{"formula": "AlAgSTe", "sg": "Cc", "xc": "BEEF-vdW", "conduction-band effective mass [m_e]": 0.16}
{"formula": "ordered Ga2S2Te0.5Se0.5", "sg": "Imm2", "xc": "SOGGA", "conduction-band effective mass [m_e]": 0.44}
{"formula": "K2PbSeTe", "sg": "P21/m", "xc": "TM", "conduction-band effective mass [m_e]": 0.38}
{"formula": "SrGa2Se4", "sg": "I422", "xc": "r2SCAN+D4", "conduction-band effective mass [m_e]": 0.34}
{"formula": "SrTiF6", "sg": "Fm-3m", "xc": "TASK", "remark": "doubtful", "conduction-band effective mass [m_e]": 6.70}
{"formula": "AgLa5S8", "sg": "F-43m", "xc": "GGA-PBEsol", "conduction-band effective mass [m_e]": 0.69}
{"formula": "Cu4Hg2SiGeS8", "sg": "Pm", "xc": "BEEF-vdW", "conduction-band effective mass [m_e]": 0.13}
{"formula": "InBa2AsO6", "sg": "Fm-3m", "xc": "HSE", "conduction-band effective mass [m_e]": 0.19}
{"formula": "La3YIn4S12", "sg": "Pm", "xc": "GGA-PBEsol", "conduction-band effective mass [m_e]": 0.75}
{"formula": "ordered RbIn2I0.5Cl0.5Br2", "sg": "Cmmm", "xc": "r²SCAN", "conduction-band effective mass [m_e]": 0.38}
{"formula": "GaCdCuS3", "sg": "Cm", "xc": "SCAN", "conduction-band effective mass [m_e]": 0.13}
{"formula": "V2GaYO8", "sg": "I-4", "xc": "r²SCAN", "remark": "doubtful", "conduction-band effective mass [m_e]": 3.63}